Simulation summary

With MACE-MPA-0 (machine-learned potential), we obtain for lithium aluminum gallium oxide (Li2AlGaO4) in C2221, orthorhombic a polycrystalline transverse sound velocity of 3.884 km/s and a θD from the mean sound velocity of 572.9 K.